Computed values

compound, symmetry, theory, result
Sr3AuZn, "Pmmn, orthorhombic", r2SCAN, "unscreened free-carrier plasma energy ħω_p 3.02 eV; minimum principal-axis bare plasma energy ħω_p,min 2.69 eV; energy of the lowest plasmon mode 8.10 eV; plasmonic quality factor −ε1/ε2 at 633 nm 1.4; αs (opaque sample) 33 %; visible light transmittance of a 10 nm film 59 %"
AgMo2O2(PO4)(P2O7), P21/c, r²SCAN+U shifted to the HSE06 gap, index of refraction at 4° to the a-axis for a wavelength of 589 nm 1.86; 589 nm index of refraction with vibration direction nearly normal to (001) 1.96; b-axis refractive index at 589 nm 1.97
Ca2BiIrO6, "R-3, rhombohedral", r2SCAN, C15 -9.3 GPa
HfRh4Al3, "R-3m, rhombohedral", r2SCAN, ratio of absorption cross-section to particle volume for a small sphere suspended in water at wavelengths of 400 to 700 nm 15 μm²/μm³; ratio of absorption cross-section to particle volume for a small sphere suspended in water at wavelengths of 700 to 1350 nm 7.0 μm²/μm³
VPd14Pt, P4/mmm, r2SCAN, V-site Vzz -2.17 ×10²¹ V/m²; electric field gradient asymmetry η at the vanadium nucleus 0.00; magnitude of the V quadrupole coupling constant 2.73 MHz; highest zero-field quadrupole resonance frequency of the V nuclei 0.584 MHz
ordered Rb0.25K0.75H, "I4/mmm, tetragonal", r2SCAN, electron effective mass m* 0.54 mₑ
spinel MgSc2Se4, "Fd-3m, cubic", r²SCAN shifted to the HSE06 gap, long-wavelength index of refraction 2.54; high-frequency dielectric constant 6.46; refractive index at 589 nm 2.81; direct-transition absorption onset at α = 1 × 10⁴ cm⁻¹ 2.44 eV; calculated blueshift of the absorption onset from the bandgap 0.41 eV; direct-transition absorption onset at α = 10 × 10⁴ cm⁻¹ 3.06 eV
Pd2Au2Zn, "I4/mmm, tetragonal", r2SCAN, shear elastic modulus 41.5 GPa; modulus of elasticity in tension 115 GPa; Poisson's ratio ν 0.38; density ρ 14.4 g cm⁻³; bulk modulus under hydrostatic loading 161 GPa; universal elastic anisotropy index 1.4